Simulation summary

Ni2In3 (space group P-3m1), +2% biaxial strain in the (11-20) plane by DFT-PBEsol -> DOS within ~0.2 eV of E_F 0.333 states/eV per atom, mean biaxial stress (tension positive) 3.483 GPa
IrPt4 (space group I4/m) by r2SCAN+SOC -> DOS within ~0.2 eV of E_F 1.455 states/eV per atom
NiCo2Si2 (space group P3m1) by HSE03 -> DOS within ~0.2 eV of E_F 0.306 states/eV per atom, arithmetic mean of the Voigt and Reuss shear moduli 89.26 GPa, isotropic Young's modulus in the Voigt–Reuss–Hill (VRH) scheme 235.4 GPa, single-crystal elastic constant C11 361.3 GPa, single-crystal elastic constant C12 204.5 GPa, single-crystal elastic constant C13 91.65 GPa
PtAg3 (space group P6_3/mmc) by PBEsol+SOC -> DOS within ~0.2 eV of E_F 0.325 states/eV per atom
TiCo2Pt (space group P4/mmm) by LDA (VWN) -> DOS within ~0.2 eV of E_F 1.010 states/eV per atom, mean magnitude of the group velocity on the Fermi surface 2.324 10⁵ m/s, spin polarisation near the Fermi level -53.80 %, maximum local spin moment 1.014 Bohr magnetons
Hf3NbCN3 (space group P3m1) by DFT-r2SCAN -> DOS within ~0.2 eV of E_F 0.222 states/eV per atom
Nb2Ni (space group P63/mmc) by HSE12s -> DOS within ~0.2 eV of E_F 0.980 states/eV per atom
ScRhCuSi (space group F-43m), at the lattice parameters of ScRhCuAl by OFR2 -> DOS within ~0.2 eV of E_F 0.527 states/eV per atom, mean magnitude of the group velocity on the Fermi surface 4.405 10⁵ m/s
YRhCuZn (space group F-43m) by optB88-vdW -> DOS within ~0.2 eV of E_F 0.572 states/eV per atom, mean magnitude of the group velocity on the Fermi surface 5.639 10⁵ m/s
L12 FePd3 by DFT-PBEsol -> DOS within ~0.2 eV of E_F 0.921 states/eV per atom, mean magnitude of the group velocity on the Fermi surface 2.957 10⁵ m/s, spin polarisation near the Fermi level -48.79 %, maximum local spin moment 3.329 Bohr magnetons; vs experiment: ordered moment = 2.72 μB (Cu3Au type, for Fe, ordered state)
Ta2Ti3N5 (space group P-6m2), on the lattice of Ta2W3N5 by DFT-r2SCAN (remark: doubtful: two programs disagree under PBEsol) -> DOS within ~0.2 eV of E_F 0.276 states/eV per atom
L12 VRh3, under uniaxial strain of -1.5% in the [111] direction by DFT-HSE06 -> DOS within ~0.2 eV of E_F 0.383 states/eV per atom, mean magnitude of the group velocity on the Fermi surface 6.526 10⁵ m/s, strain-induced change in total energy 5.126 meV per atom, tension-positive uniaxial stress -8.381 GPa
GaB3As3P (space group P3m1) by DFT-PBEsol -> DOS within ~0.2 eV of E_F 0.129 states/eV per atom
DyIrSi3 (space group I4mm) by MVS (remark: doubtful: the cells may be in different spin or electronic states, so their differences needn't come from the stated change) -> DOS within ~0.2 eV of E_F 1.160 states/eV per atom, spin polarisation near the Fermi level -81.21 %, maximum local spin moment 4.836 Bohr magnetons; vs experiment: ordered moment = 8.7 μB (for Dy, average moment, incommensurate modulated structure, 161Dy Mossbauer)
MoN (space group P63/mmc), -2.4% biaxial strain in the (10-10) plane by DFT-HSE06 -> DOS within ~0.2 eV of E_F 0.284 states/eV per atom, strain-induced change in total energy 31.21 meV per atom, mean biaxial stress (tension positive) -21.50 GPa
HfNbPtS6 (space group P3m1) by rVV10 -> DOS within ~0.2 eV of E_F 0.301 states/eV per atom
face-centered cubic Ag, under uniaxial strain of +1.6% in the [111] direction by WC -> DOS within ~0.2 eV of E_F 0.271 states/eV per atom, mean magnitude of the group velocity on the Fermi surface 13.99 10⁵ m/s, direction-averaged ω_p 9.021 eV, ab-plane unscreened plasma frequency 9.041 eV, unscreened plasma frequency along c 8.982 eV, orientation-averaged ρλ product 8.600 10⁻¹⁶ Ω m²; vs experiment: unstrained Ag (Fm-3m): plasma energy = 9.01 eV, plasma energy = 9 eV (approximate, Drude plasma energy), plasma energy = 9.2 eV (Drude plasma energy)
Ba2CoAuN (space group P4/mmm) by optB88-vdW -> DOS within ~0.2 eV of E_F 0.483 states/eV per atom
Cu3Te2 (space group R32) by DFT (LDA) -> DOS within ~0.2 eV of E_F 0.590 states/eV per atom
HfTe (space group P6_3mc) by DFT (LDA) (remark: doubtful: the k-mesh, or the interpolation on it, may be too coarse) -> DOS within ~0.2 eV of E_F 0.622 states/eV per atom, mean magnitude of the group velocity on the Fermi surface 1.677 10⁵ m/s
Ta3In (space group P4/mmm), under uniaxial strain of +2.4% in the [001] direction by DFT-PBEsol -> DOS within ~0.2 eV of E_F 0.537 states/eV per atom, mean magnitude of the group velocity on the Fermi surface 3.819 10⁵ m/s, direction-averaged ω_p 3.862 eV, ab-plane unscreened plasma frequency 4.371 eV, unscreened plasma frequency along c 2.555 eV, orientation-averaged ρλ product 16.73 10⁻¹⁶ Ω m²
CaOs2Al3 (space group P4/mmm) by r2SCAN+SOC -> DOS within ~0.2 eV of E_F 0.646 states/eV per atom
TaGeSb (space group P4/nmm) by vdW-DF-cx -> DOS within ~0.2 eV of E_F 0.305 states/eV per atom
CuAgBi (space group P6_3mc) by vdW-DF3-opt2 -> DOS within ~0.2 eV of E_F 0.419 states/eV per atom